Task: estimate the RPBE ΔSCF on r2SCAN+rVV10 geometries result for a surface Al atom (bonded to 6 Ru and 2 Al, and to O of the adsorbate; 0.2 Å above the adsorbate-free surface's top heavy atom) beside reacted AlMe2(OiPr) (split into C4H10AlO (on Al and Ru) and CH3 (on Ru)) on clean (110) surface of RuAl (adsorbed at an areal density of 1.00/nm²) (remark: its lab check passed, but had no case like this; its calibration, in a metal, may not carry over; other products may be lower).
Answer: core-level Al 2p3/2 binding energy (from the Fermi level, calibrated to one measured line) 72.40 eV

Q: What does LAK + Boltzmann transport with a constant mean free path give for Pd3S (Cmcm) (relaxed using the r2SCAN functional, b the shortest axis and a the longest) (remark: the same calculation in r2SCAN missed its lab check; the mean Hall coefficient's sign depends on the scattering that is assumed; so anisotropic that a polycrystal's value can lie far from the mean)?
A: The ordinary weak-field Hall coefficient at 295 K (negative if electron-like) (field along a) is -9.73 ×10⁻¹⁰ m³/C, the ordinary weak-field Hall coefficient at 295 K (negative if electron-like) (field along b) is -2.43 ×10⁻¹⁰ m³/C, the ordinary weak-field Hall coefficient at 295 K (negative if electron-like) (field along c) is 3.54 ×10⁻¹⁰ m³/C and the ordinary weak-field Hall coefficient at 295 K (negative if electron-like) (averaged over directions) is -2.87 ×10⁻¹⁰ m³/C.

Q: What does RPBE ΔSCF on r2SCAN+rVV10 geometries give for a C atom (bonded to H, N and C; one of 2 alike) of intact adsorbed pyridine on clean (110) surface of NiAl (adsorbed at an areal density of 1.08/nm²) (remark: its lab check passed, but had no case like this)?
A: The core-level C 1s binding energy (from the Fermi level, calibrated to one measured line) is 285.19 eV.

Q: What does LAK give for F on O's site in a stack of monoclinic HfO2(010) between TiN(001) electrodes (interface #1, 9.9 Å from the electrode's outermost atomic layer, in the monoclinic phase of HfO2, CN = 3 (Hf), 9.4×10¹³/cm²) (remark: one site in one model; not checked against measurements)?
A: The formation energy at the electrode's Fermi level (against F2 molecules and O2 molecules) is 1.03 eV.

Q: What does one-shot HSE06 on r2SCAN+rVV10 orbitals and geometries give for a free-standing ZrO2 slab (parent phase: polar orthorhombic Pca21, orientation: (001), cation layers: 2) (polar direction c, per 27 Å² cell the positive surface gains 1 F⁻ and the negative has 1 O exchanged for 1 F, face signs follow the as-cut polarization) (remark: not checked against measurements)?
A: The energy of the crystal that it was cut from relative to the bulk monoclinic (P21/c) phase is 62.4 meV per cation.

Task: estimate the CCSD(T)//PBE0-D3(BJ) result for the gas-phase reaction Ti(NMe2)4 + NH3 → Ti(NH2)(NMe2)3 + HNMe2 (remark: not checked against measurements).
Answer: reaction enthalpy at 298 K 16.3 kJ/mol

Task: estimate the DFT-LDA result for a 5-layer stack of BN in Ab Ca Ab Ba Ab stacking (sites lettered from the bottom, anions in capitals) (remark: not checked against measurements).
Answer: spacing between the facing atomic planes of layers 1 and 2 (from the bottom) 3.223 Å, spacing between the facing atomic planes of layers 2 and 3 (from the bottom) 3.229 Å, spacing between the facing atomic planes of layers 3 and 4 (from the bottom) 3.253 Å and spacing between the facing atomic planes of layers 4 and 5 (from the bottom) 3.246 Å

Task: estimate the r2SCAN + a Boltzmann-Landauer line model result for a polycrystalline face-centred cubic Al wire with a 1-nm nonconductive liner (trench twice as deep as wide, 295 K, diffuse (p = 0) walls, grain length equal to conductor width) (remark: not checked against measurements; some of the line model's inputs missed their lab checks; the comparison may favor copper).
Answer: ratio of its resistance to that of a Cu line with a 2 nm liner (10 nm wide trench) 0.704, ratio of its resistance to that of a Cu line with a 2 nm liner (20 nm wide trench) 0.981 and ratio of its resistance to that of a Cu line with a 2 nm liner (50 nm wide trench) 1.16

Task: estimate the RPBE result for a normal Si–Si bond close to the interface between a nitrided SiO2 film and a (001)-oriented Si substrate (1.2 Å into the Si from interface 1, total charge 0, reaction: Si-Si + HF → Si-F + H-Si) (remark: one path at one site in one model; not checked against measurements).
Answer: energy of the initial state relative to the neutral site alone and HF in the gas 0.06 eV, energy of the transition state relative to the neutral site alone and HF in the gas 1.55 eV and energy of the final state relative to the neutral site alone and HF in the gas 0.02 eV

Task: estimate the DD-PBE0 on HSE06 geometries result for a defect pair of nitrogen on a lattice site and hydrogen at an interstitial site in diamond (carbon) (charge +1, spin 1/2, about C3v symmetry, nucleus: C with 4 C at 1.53 to 1.56 Å, 2.53 Å from the atom with the most spin, mean of 6 alike).
Answer: isotropic ¹³C hyperfine coupling a 6.40 MHz, axial ¹³C hyperfine coupling b (A∥ = a + 2b) 1.01 MHz and net spin on the atom (in its Voronoi cell) 0.006 electrons

Task: estimate the LDA on r2SCAN+rVV10 geometries result for a free-standing HfO2 slab (parent phase: polar orthorhombic Pca21, orientation: (101), cation layers: 8) (polar along c, each face carrying 3 H2O per 36 Å² cell, with 1 H⁺ fewer on the positive face and 1 more on the negative face) (remark: not checked against measurements; some molecules are loosely bound and turn easily; sensitive to the arrangement of H).
Answer: vacuum level at the polarization's positive face minus that at its negative face 0.84 eV

Task: estimate the TASK on r2SCAN geometries result for diamond-structure Ge (Fd-3m) in which Sn replaces 0.781% of the atoms (N_Sn = 3.4×10²⁰ cm⁻³) (periodically repeated neutral dopants, lattice constants fixed at the undoped r2SCAN values, no SOC, L-point conduction band edge) (remark: not checked against measurements).
Answer: dopant scattering potential for electrons (rms matrix element times cell volume, between states 0.96 Å⁻¹ apart and 0.02 eV from the band edge) 53 eV Å³

Task: estimate the PBE0-D3(BJ)//ωB97X-D3(BJ) result for the gas-phase ion-pair formation e⁻ + BMe(OMe)2 → BMe(OMe)⁺ + OCH3⁻ + e⁻ (remark: not checked against measurements).
Answer: thermochemical threshold energy at 0 K 9.90 eV

Q: What does HISS + transition-state theory with a kT/h prefactor give for a dangling bond of N3≡Ga• type near the SiO2 interface with both polar faces of GaN (0.7 Å into the GaN from interface 1, the Ga face, (0001), of GaN against SiO2, total charge 0, reaction: among the atoms of Ga• + HF, a step that breaks N-Ga, Ga-F and O-H and forms Ga-H, Ga-F and Ga-O) (remark: one path at one site in one model; a more direct path may be much lower; more than one step, with one saddle converged; not checked against measurements)?
A: The log10 of the zero-point-corrected forward rate per second (at 125 °C) is -10.0, the log10 of the zero-point-corrected forward rate per second (at 400 °C) is -0.4, the log10 of the zero-point-corrected reverse rate per second (at 125 °C) is 5.0 and the log10 of the zero-point-corrected reverse rate per second (at 400 °C) is 8.5.

Q: What does r2SCAN+rVV10 give for polar orthorhombic (Pca21) ZrO2 with Mn on 9.38% of the cation sites and compensating vacancies on 4.69% of the O sites (fully relaxed Zr29Mn3O61 supercell, one special quasi-random structure) (remark: a more distorted form of the stress-free polar phase is lower)?
A: The mean Bader charge of Mn is 1.51 e, the mean Bader charge of Zr is 2.68 e and the mean Bader charge of O is -1.35 e.

Q: What does r2SCAN+rVV10 give for the etch step (*Si)2(*SiH)Si(NH2) + HBr(g) → (*Si)2SiBr(NH2) + *SiH2 (HBr breaking the Si-Si dimer bond) on Si(100)-(2×1) surface with one NH2 and one H per dimer (all NH2 on the same side of the dimer row) (lateral cell size: 1.18 nm²) (remark: its k-points omit Γ, so the gap may be too wide)?
A: The highest occupied level of the slab (before the step, relative to vacuum) is -4.54 eV and the lowest unoccupied level of the slab (before the step, relative to vacuum) is -3.02 eV.

Q: What does PBE0-D3(BJ) on r2SCAN+rVV10 geometries give for one Ne atom in porous low-k organosilicate glass (SiCOH) with two methyl groups per three Si atoms (simulated as Si27C18O45H54) (most stable site in a single supercell, center 2.69 Å from the nearest unperturbed host atom, shortest guest–host distance d(Ne–H) = 2.75 Å) (remark: not checked against measurements; the glass is a bond-switching model)?
A: The solution energy (from the free gas, negative if bound) is -0.07 eV.

Q: What does r2SCAN+rVV10//rev-vdW-DF2 give for the reaction H2* → 2 H* on Ru(0001) precovered with 1.9 dmpd per nm² (1.59 nm² cell, dmpd: 2,4-dimethylpentadienyl) (remark: the same calculation in rev-vdW-DF2 missed its lab check on clean surfaces' barriers; the clean surface's cell may differ in width)?
A: The energy of the transition state less that on the clean surface, both relative to the gas is 0.34 eV.

Task: estimate the binary-encounter-Bethe (BEB) theory on Hartree-Fock orbitals with an ωB97M-V threshold result for gaseous CuCl(CNMe) (name: chloro(methyl isocyanide)copper) (remark: not checked against measurements; its ionization threshold is unsure; Hartree-Fock's electronic state may differ from DFT's).
Answer: total electron-impact ionization cross section at 10 eV 0.276 Å², total electron-impact ionization cross section at 12 eV 1.00 Å², total electron-impact ionization cross section at 15 eV 2.14 Å², total electron-impact ionization cross section at 20 eV 4.17 Å², total electron-impact ionization cross section at 30 eV 7.47 Å² and total electron-impact ionization cross section at 50 eV 10.6 Å²

Q: What does ωB97M(2)//PBE0-D3(BJ) give for the gas-phase reaction InCl2(NMe2) → InHCl2 + MeN=CH2 (remark: not checked against measurements)?
A: The activation enthalpy at 298 K (one step) is 164.8 kJ/mol.

Q: What does r2SCAN+rVV10//rev-vdW-DF2 give for solid Mg(tmeda)(hfac)2 (molecular solid, C2/c, 2 f.u. per primitive cell) (remark: the same calculation in rev-vdW-DF2 missed its lab check on differences between like compounds)?
A: The static sublimation energy (no vibrations) is 140.6 kJ/mol and the sublimation enthalpy at 298 K (estimated as the static energy minus 2RT) is 135.6 kJ/mol.

Task: estimate the RPBE//rev-vdW-DF2 result for SiClN(C(CH3)(NCH(CH3)2))(CH(CH3)2) adsorbed on Ni-terminated δ-Ni2Si(100) (axes b < a < c) (remark: the same calculation in rev-vdW-DF2 missed its lab check).
Answer: formation energy (against CH4(g), NH3(g), SiH4(g), HCl(g) and H2(g)) 6.97 eV

Task: estimate the B2GP-PLYP-D3(BJ)//ωB97X-D3(BJ) result for the gas-phase dissociative electron attachment e⁻ + V(OMe) → V⁻ + OCH3 (remark: not checked against measurements).
Answer: thermochemical threshold energy at 0 K 3.41 eV

Task: estimate the ωB97M-V//r2SCAN+rVV10 result for SiCl4 on the pristine TiO2-terminated (001) surface of tetragonal SrTiO3 (coverage 0.83 × 10¹⁴ cm⁻², molecular state) (remark: not checked against measurements; the real surface's reconstruction is left out; at best metastable, as a reacted form is lower in r2SCAN+rVV10).
Answer: adsorption energy (negative if bound) -2.27 eV